DFT results

## diamond (C), substitutional Cu (Cu_C), charge -1, spin 1, about C2v symmetry, nucleus: C with 4 C at 1.53 to 1.55 Å, 3.97 Å from the atom with the most spin, mean of 4 alike
HSE06 hybrid DFT results
isotropic ¹³C hyperfine coupling constant: 12.4 MHz
dipolar part of the ¹³C hyperfine interaction, (A∥ − A_iso)/2: 1.74 MHz
integrated spin magnetization in the atom's Voronoi volume: 0.025 electrons
s contribution to the site's PAW-sphere spin magnetisation: 0.004 electrons
N_p↑ − N_p↓ in the atom's PAW sphere: 0.016 electrons

## 4H-SiC (P63mc), C–P defect pair (C_i–P_Si), 4H polytype, charge +1, spin 1, on the hexagonal site of Si, about Cs symmetry, nucleus: C with 1 C at 1.36 Å, 1 P at 1.70 Å and 1 Si at 1.82 Å, part of the defect, 1.36 Å from the atom with the most spin
PBEsol on HSE06 geometries results
isotropic ¹³C hyperfine coupling constant: 14.1 MHz
dipolar part of the ¹³C hyperfine interaction, (A∥ − A_iso)/2: 20.4 MHz
integrated spin magnetization in the atom's Voronoi volume: 0.541 electrons

## wurtzite ZnO, C dopant on an O site (C_O), charge -1, spin 1/2, about C1 symmetry, nucleus: C with 4 Zn at 1.95 to 1.97 Å, part of the defect and with the most spin
PBEsol on HSE06 geometries results
isotropic ¹³C hyperfine coupling constant: 39.4 MHz
dipolar part of the ¹³C hyperfine interaction, (A∥ − A_iso)/2: 44.9 MHz
integrated spin magnetization in the atom's Voronoi volume: 0.532 electrons

## monoclinic ZrO2 (P21/c), interstitial C, charge -1, spin 1/2, about C1 symmetry, nucleus: C with 1 O at 1.40 Å and 3 Zr at 2.19 to 2.47 Å, part of the defect and with the most spin
PBEsol on HSE06 geometries results
remark: this charge is never the stable one
isotropic ¹³C hyperfine coupling constant: 31.4 MHz
dipolar part of the ¹³C hyperfine interaction, (A∥ − A_iso)/2: 46.5 MHz
integrated spin magnetization in the atom's Voronoi volume: 0.504 electrons